Calculated properties

tetragonal Sc₂RuCu (#123)
functional: DFT (r2SCAN)
Vzz(Sc): 0.68 ×10²¹ V/m²
quadrupole asymmetry parameter for scandium: 0.00
magnitude of the Sc quadrupole coupling constant: 3.61 MHz
highest Sc NQR frequency: 0.773 MHz
Vzz(Ru): 6.15 ×10²¹ V/m²
quadrupole asymmetry parameter for ruthenium: 0.00

triclinic La₃TaO₇ (#2)
functional: DFT (r2SCAN)
C24: 4.6 GPa
C25: -7.4 GPa
C26: 10.4 GPa
C34: 21.4 GPa
C35: 0.9 GPa
C36: 1.0 GPa

trigonal ZnAlB (#164)
functional: DFT (r2SCAN)
ΔHf: 0.02 eV atom⁻¹

orthorhombic La₃YV₄O₁₆ (#21)
functional: DFT (r2SCAN)
V/N: 14.7 A^3/atom

MgPt2B (P6222)
functional: DFT (r2SCAN)
ε2 at 0.5 eV excluding the intraband (Drude) term: 79
ε2 at 0.75 eV excluding the intraband (Drude) term: 34
ε2 at 1 eV excluding the intraband (Drude) term: 17
ε2 at 1.25 eV excluding the intraband (Drude) term: 20
ε2 at 1.5 eV excluding the intraband (Drude) term: 21
ε2 at 2 eV excluding the intraband (Drude) term: 13

triclinic RbAs₂Se₄ (#2)
functional: r²SCAN+rVV10
effective mass of electrons: 0.65 mₑ

Ag2UW2O10 (Pnma)
functional: DFT (r2SCAN)
ΔHf: -2.16 eV atom⁻¹

trigonal NaCaRuCl₆ (#163)
functional: r²SCAN+rVV10
NN Ru–Cl separation: 2.38 Å
NN Ca–Cl separation: 2.71 Å
NN Na–Cl separation: 2.79 Å

NbV (Pm-3m)
functional: DFT (r2SCAN)
NN Nb–V separation: 2.75 Å

monoclinic BaWS₄ (#14)
functional: r²SCAN+rVV10
C44: 7.2 GPa
C55: 7.2 GPa
C66: 9.8 GPa
C15: -2.3 GPa
C25: -2.7 GPa
C35: -2.9 GPa

β-MoB (Cmcm)
functional: DFT (r2SCAN)
C11: 558 GPa
C12: 216 GPa
C13: 186 GPa
C22: 548 GPa
C23: 211 GPa
C33: 585 GPa

orthorhombic NbAsO₄ (#33)
functional: DFT (r2SCAN)
hole effective mass along a: 2.3 mₑ
mh* along b: 5.8 mₑ
hole mass parallel to the c-axis: 11 mₑ

triclinic C₁₀H₁₈N₂O₂ (#2)
functional: r²SCAN+rVV10
bulk/shear modulus ratio: 2.18
longitudinal sound velocity vL: 3.82 km s⁻¹
transverse wave speed cT: 2.04 km s⁻¹
mean sound speed: 2.28 km s⁻¹
TD: 332 K
κph,min: 1.1 W m⁻¹ K⁻¹

orthorhombic Ba₃Sr₄Sn₄ (#71)
functional: DFT (r2SCAN)
C11: 54.7 GPa
C12: 19.9 GPa
C13: 11.2 GPa
C22: 35.0 GPa
C23: 15.3 GPa
C33: 55.2 GPa

C9H14F5PSe (P-1)
functional: hybrid DFT (HSE06)
calculated bandgap energy: 3.94 eV

rhombohedral Ca₂MnRh₃ (#166)
functional: DFT (r2SCAN)
relative change in magnetic moment per unit volumetric strain, (dM/M)/(dV/V): 0.50
bulk modulus B: 109 GPa